DFT results

| Crystal | Case | Theory | Remark | Activation entropy at 298 K and 1 bar relative to the separated reactants on the singlet surface [J/(mol K)] | ZPE(TS) − ΣZPE(isolated reactants) for the singlet path [kJ/mol] |
|---|---|---|---|---|---|
| gas-phase protolysis Rh(acac)3 + HCl → Rh(acac)2Cl + Hacac | Hacac: acetylacetone (enol), acac: acetylacetonate | ωB97X-D3(BJ) | - | -138.4 | 8.9 |
| gas-phase reaction Hf(CH3O)3Cp + cyclo[NHSiH2NHSiH2] → Hf(cyclo[NSiH2NHSiH2])(CH3O)3 + CpH | second reactant: a molecular model of a silazane ring of two Si; surface modeled: silicon nitride | ωB97X-D3(BJ) | a structure keeps a stray imaginary mode | -182.0 | -8.8 |
| gas-phase formation of SiHClI2 and SiH3Cl from SiH2I2 and SiH2Cl2 via ligand exchange | - | ωB97X-D3(BJ) | - | -166.3 | 2.5 |
| the gas-phase protolysis TiF4 + N2H4 → Ti(NH2NH)F3 + HF | - | ωB97X-D3(BJ) | - | -158.3 | -1.6 |
| gas-phase reaction C6H5NH2 + SiH(NH2)3 → H2 + Si(NH2)3(NHC6H5) | second reactant: a molecular model of a hydride on nitride; surface modeled: silicon nitride | ωB97X-D3(BJ) | - | -191.3 | -4.0 |
| the gas-phase addition Nb((CH3)3CN)(N(CH3)2)3 + SiH4 → Nb((CH3)3CNH)(N(CH3)2)3(SiH3) | - | ωB97X-D3(BJ) | - | -134.4 | 0.3 |
| WOCl4 + SiH2Cl2 → W(SiH2ClO)Cl5 (addition, gas phase) | - | ωB97X-D3(BJ) | - | -179.0 | 3.6 |
| gas-phase reaction SiCl(CH3)3 + SiF(OH)(OSiH3)2 → Si(CH3)3(OSiF(OSiH3)2) + HCl | second reactant: a molecular model of a silanol beside a fluoride; surface modeled: silica | ωB97X-D3(BJ) | - | -211.2 | 6.5 |
| gas-phase reaction TaF5 + CH3OH → Ta(CH3O)F4 + HF | - | ωB97X-D3(BJ) | - | -155.0 | -1.4 |
| gas-phase reaction of Co(CH2CHCH2)(CO)2 with SiH2Cl2 giving the oxidative-addition product Co(CH2CHCH2)(SiH2Cl)Cl(CO)2 | - | ωB97X-D3(BJ) | - | -191.6 | 5.8 |
| gas-phase reaction MoOF4 + Si(NH2)(OSiH3)3 → MoO(NHSi(OSiH3)3)F3 + HF | second reactant: a molecular model of an amino group on oxide; surface modeled: silicon oxynitride | ωB97X-D3(BJ) | - | -191.2 | -3.4 |
| the gas-phase insertion Si(CH3)3(N(CH3)2) + SiCl2 → CH3N(CH3)Si(CH3)2SiCl2CH3 | - | ωB97X-D3(BJ) | - | -208.3 | 7.8 |
| gas-phase protolysis MoOCl4 + HN(CH3)2 → MoO(N(CH3)2)Cl3 + HCl | - | ωB97X-D3(BJ) | - | -171.9 | -9.1 |
| gas-phase reaction Si(CH3)3(N(CH3)2) + cyclo[OSiH2OSiH2OSiH2OSiH2] → Si(CH3)3(OSiH2OSiH2OSiH2OSiH2N(CH3)2) | second reactant: a molecular model of a siloxane ring of four Si; surface modeled: silica | ωB97X-D3(BJ) | - | -239.0 | 13.1 |
| gas-phase reaction Al(CH3)3 + cyclo[NHSiH2NHSiH2] → Al(cyclo[NSiH2NHSiH2])(CH3)2 + CH4 | second reactant: a molecular model of a silazane ring of two Si; surface modeled: silicon nitride | ωB97X-D3(BJ) | a structure keeps a stray imaginary mode | -173.4 | -2.1 |
| gas-phase reaction CoCp(CO)2 + Si(OH)4 → Co(OSi(OH)3)(CO)2 + CpH | second reactant: a molecular model of a silanol, in a model with no Si-H; surface modeled: silica | ωB97X-D3(BJ) | - | -176.5 | -11.0 |
| gas-phase protolysis Ru(EtCp)2 + HCOOH → Ru(EtCp)(HCOO) + EtCpH | EtCpH: 1-ethylcyclopentadiene | ωB97X-D3(BJ) | - | -163.9 | -3.7 |
| the gas-phase addition Ta((CH3)3CN)(N(CH3)2)3 + H2O → Ta((CH3)3CNH)(N(CH3)2)3(OH) | - | ωB97X-D3(BJ) | - | -149.3 | -2.0 |
| the gas-phase reaction Si(CH3)3(N(CH3)2) + cyclo[OSiH2OSiH2OSiH2] → Si(CH3)3(OSiH2OSiH2OSiH2N(CH3)2) | second reactant: a molecular model of a siloxane ring of three Si; surface modeled: silica | ωB97X-D3(BJ) | - | -213.3 | 11.0 |
| the gas-phase ligand exchange GeCl4 + SiH2I2 → GeCl3I + SiH2ClI | - | ωB97X-D3(BJ) | - | -169.0 | 1.3 |
| MoOF4 + H2O → Mo(OH)2F4 (addition, gas phase) | - | ωB97X-D3(BJ) | - | -143.3 | -0.8 |
| gas-phase silylation Ru(Me-amd)2(CO)2 + Si2H6 → Ru(Me-amd)(SiH3)(CO)2 + SiH3N(C(CH3)(NCH3))(CH3) | Me-amd: N,N'-dimethylacetamidinate | ωB97X-D3(BJ) | - | -213.9 | 11.7 |
| gas-phase reaction of Co(CO)2(NO) with CH3OH giving the oxidative-addition product CoH(CH3O)(CO)2(NO) | - | ωB97X-D3(BJ) | spin-contaminated | -163.8 | -8.1 |
| gas-phase formation of AlH(C2H5)2 and CH3CH2SiH2SiH3 from Al(C2H5)3 and Si2H6 via ligand exchange | - | ωB97X-D3(BJ) | - | -191.5 | 13.3 |